DFT results

Calculations on the band of the antisymmetric Si-O stretch of O bonded to two Si (one mode per cell) at the reacting site after the step O-H* + SiMe3(NMe2) → O-SiMe3* + HNMe2 on α-cristobalite SiO2(101) with 2.4 OSiMe3 and 2.4 OH per nm² (1.6 nm² cell) with rev-vdW-DF2 (remark: not checked against measurements; one of several forms of this termination; the product may have lower forms) yield an infrared intensity (per cell, field normal to the surface) of 150 km/mol.
Calculations on the band of the rock of CH3 bonded to C (the lower in wavenumber of 2 such; 2 modes per cell) at the reacting site after the step Si-H* + Hf(MeCp)2Me(OMe) → Si-Hf(MeCp)2(OMe)* + CH4 on Si(100)-(2×1), with one H on each dimer atom (1.2 nm² cell) with rev-vdW-DF2 (remark: not checked against measurements; the product may have lower forms) yield an infrared intensity (per cell, field normal to the surface) of 0.4 km/mol.